Simulation summary

compound; symmetry; system; functional; remark; result; measured
ordered Sn0.5Si0.5C; No. 160; In substituting for Si, sublattice concentration 1/7; vdW-DF-C09; doubtful: it includes the strain energy of another functional's geometry; substitution energy 2.39 eV; -
beta-tin-type InSb; I-4m2; (100) surface, 8.7 Å film; PW91; -; surface energy per unit area 0.35 J m⁻²; -
glaserite-type K3NaSe2O8; -; Nb substituting for Se, sublattice concentration 1/6; r²SCAN; -; "cell spin magnetic moment 1 μ_B; largest local magnetic moment (spin contribution) 0.475 μ_B"; -
MoSeTe; No. 164; two-dimensional (2D) nanosheet, 3 layers thick; HSE06@PBE; -; calculated Eg^dir 1.795 eV; -
Ru3Ga; P63/mmc; (0001) surface, 4.3 Å film; optB88-vdW; doubtful: it includes the strain energy of another functional's geometry; surface energy per unit area 1.70 J m⁻²; -
Zr2N (100); No. 136; t_film = 10.7 Å; CHGNet 0.3.0 (machine-learned potential); -; surface energy per unit area 1.22 J m⁻²; -
ZrSnO4; No. 88; -; rigid-ion Morse (force field); -; average volume per atom 11.3 A^3/atom; -
Al2NP; P3m1; under +1% of biaxial strain in the (0001) plane (on the ordered crystal's own axes); GGA-PBEsol; -; calculated energy gap between occupied and unoccupied states 0.000 eV; -
PtPb4; Ccce; -; GGA-PBEsol; -; minimum optical phonon frequency ω_min at the Γ point (imaginary modes negative) 29.89 cm^-1; -
K3Au3Sb2; No. 166; -; GGA-PBE; -; heat of formation -0.47 eV atom⁻¹; -
trigonal Te; P3221; (10-11) surface, 11.6 Å film; GGA-PBE; -; electron work function 4.56 eV; Te (A8, P3121): work function = 4.76 eV (photoelectric)
AuCu3-type YPt3; -; neutral Y vacancy, 32-site supercell; GGA-PBEsol; -; "average nearest-neighbor outward relaxation at the defect site -0.087 Å; maximum host-atom displacement 0.087 Å"; -
In2Al3As2Sb3; No. 8; neutral Al-on-In antisite (next to 1 As and 3 Sb), 30-atom cell, chemical potentials of the pure elements; r2SCAN+D3(BJ); doubtful: it includes the strain energy of another functional's geometry; E_f -0.11 eV; -
Ag3PS4 (100); No. 31; t_film = 15.1 Å; r²SCAN; -; "average nearest-neighbor distance 2.219 Å; distance between the top and bottom atomic planes of the slab 14.92 Å; shortest nearest-neighbor distance 2.015 Å"; -
wurtzite AlAs (11-20); No. 186; t_film = 6.0 Å; GGA-PBEsol; -; IP 5.47 eV; AlAs (F-43m): ionisation energy = 6 eV
TiTaN2 (10-10); No. 164; t_film = 10.2 Å; GGA-PBE; -; "average nearest-neighbor distance 2.125 Å; distance between the top and bottom atomic planes of the slab 8.857 Å; shortest nearest-neighbor distance 2.015 Å"; -
Cu2GeSe3 (010); No. 9; t_film = 5.9 Å; GGA-PBEsol; -; electron work function 5.34 eV; -
SnMoSe2S2; No. 6; -; PBE+D3(BJ); -; "average distance from Se to its 3 nearest neighbors 2.629 Å; average distance from S to its 3 nearest neighbors 2.510 Å"; -
Ta2WMoP4; No. 8; As substituting for P (next to 2 Mo and 4 Ta), 12.5% As-doped; r2SCAN+rVV10; -; N(E) within ~0.4 eV of EF 0.397 states/eV per atom; -
Ta2O5; No. 65; N substituting for O (site 3 of 3), 10% N doping, +0.8% biaxial strain in the (001) plane; GGA-PBEsol; -; "calculated largest Eg near the Fermi energy 1.127 eV; calculated energy gap between occupied and unoccupied states 0.849 eV"; undoped Ta2O5 (phase not stated): band gap = 3.9 eV
MoGe2; No. 62; -; GGA-PBE; -; N(E) within ~0.4 eV of EF 0.139 states/eV per atom; -
In3AsSb2; I-4m2; (100) surface, 9.0 Å film; r²SCAN; -; IP 4.81 eV; -
NbWGe2Si2 (100); No. 12; t_film = 8.1 Å; r²SCAN; -; electron work function 4.34 eV; -
ThCoSi3 (100); No. 107; t_film = 10.3 Å; r2SCAN+rVV10; -; surface energy per unit area 1.63 J m⁻²; -
LaPd2AsP; No. 107; -; GGA-PBE; doubtful: it includes the strain energy of another functional's geometry; alloy formation enthalpy from the I4/mmm parent compounds LaPd2As2 and LaPd2P2 -2.307 meV/atom; -
In2Ga3AlSb6; No. 8; -; vdW-DF; doubtful: it includes the strain energy of another functional's geometry; heat of formation -0.12 eV atom⁻¹; -
IrNiSi2; Pmn21; (100) surface, 3.5 Å film; PET-OMat-S (machine-learned potential); -; surface energy per unit area 1.69 J m⁻²; -
TiNb2CN2; No. 107; -; r²SCAN; -; N(E) within ~0.4 eV of EF 0.395 states/eV per atom; -
B2 TiRu; Pm-3m; neutral Ti vacancy, 32-atom cell, Ti-rich; GGA-PBE; -; E_f 3.86 eV; -
ordered InSe0.5S0.5 (100); No. 31; t_film = 6.1 Å; HSE06@PBE; -; calculated Eg^dir 1.477 eV; -
ordered PtGe0.5Si0.5 (010); No. 11; t_film = 7.3 Å; GGA-PBEsol; -; surface energy per unit area 1.52 J m⁻²; -
HfTiN2; P-6m2; -; LDA; -; heat of formation -2.04 eV atom⁻¹; -